Calculations on chalcopyrite In0.5Ga0.5Sb (gap: own, wavelength: 365, period: 100, width: 30, height: 150) with r2SCAN+rVV10, with independent particles yield an optical constant n of the film at a wavelength of 365 nm of 4.04 and an imaginary refractive index k of the film at 365 nm of 2.34. With HSE06+D3, we obtain for Sn(PF6)2 [Fd-3m] a net magnetic moment μ of 0.00 μB/atom. Calculations on the (10-14) facet of GaGeSiP [R3m] with r²SCAN (remark: may be polar) yield a γ_surf of 1.20 J m⁻². With r²SCAN, we obtain for LiAgIn2Te4 [Pc] an atomic volume of 33.8 Å³ per atom. With r²SCAN, we obtain for ScGe (scandium monogermanide) [Pnma] an atomic volume of 19.0 Å³ per atom. Calculations on DyNbB4 [P6/mmm] with r²SCAN yield a minimum over directions of the r2SCAN phonon-limited resistivity ρ at 300 K of 6.97 μΩ cm, a resistivity anisotropy ρ_max/ρ_min (r2SCAN) of 2.04, a phonon-limited resistivity at 77 K from the Ziman formula (r2SCAN) of 0.56 μΩ cm, a phonon-limited temperature coefficient of resistivity α (r2SCAN, 300 K) of 0.507 % per K, an electron transport lifetime τ_tr at 300 K (Drude model, r2SCAN) of 28.2 fs and an unscreened plasma frequency ω_p from the r²SCAN functional of 4.54 eV. Calculations on MoAl2 [P6222] with r²SCAN yield a net magnetic moment μ of 0.00 μB/atom. Calculations on Sn13Te10S3 [R3] (temperature: 300, bands: hse06, carriers: holes, doping: 19) with strained cells' levels (r2SCAN, without spin-orbit coupling) yield a DP constant for holes of 4.4 eV. With r²SCAN, we obtain for ordered Ba2In0.125Ga0.875NbO6 [Fm-3m] an atomic volume of 13.3 Å³ per atom. With r²SCAN, we obtain for the (2 1 1) facet of Rh2Ga9 [I4/m] (remark: perhaps lowered by a distortion) a γ_surf of 0.53 J m⁻². Calculations on NiSnO3 [R3c] (temperature: 300) with Boltzmann equation in r2SCAN+U yield a mean relative phonon linewidth at 300 K (BTE, r2SCAN+U) of 1.19 % and a coherence fraction κ_C/κ_L at 300 K (r2SCAN+U, BTE) of 1.28 %. Calculations on BaPdF6 (barium hexafluoropalladate(IV)) [R-3m] with r²SCAN yield a density of 5.13 g/cm3, a signed distance to the hull of all other phases (positive above) of -194 meV atom⁻¹ and an E_coh of 4.04 eV per atom. With scattering in proportion to the density of states in r2SCAN with spin-orbit coupling, we obtain for Ag3PSe4 [C2] (temperature: 600, doping: 21) a S (n-type, 10²¹ cm⁻³, 600 K, 1/τ ∝ DOS) of 64 μV/K and a thermoelectric power for 10²¹ holes/cm³ at 600 K assuming a relaxation time inversely proportional to the density of states of 106 μV/K. Calculations on calcite-type lutetium orthoborate with HSE06 yield a computed electronic band gap of 6.95 eV. Calculations on the (1 2 1) facet of BeAl2Se4 [I-4] with r2SCAN+rVV10 yield a γ_surf of 0.77 J m⁻². With Meep, on r2SCAN with the gap of G₀W₀@r2SCAN, we obtain for TmGeO [R-3m] (gap: G0W0, wavelength: 365, period: 100, width: 30, height: 150) a wire-grid polarizer extinction ratio at 365 nm of 23.9 dB and a wire grid polarizer transmission (365 nm) of 66 %.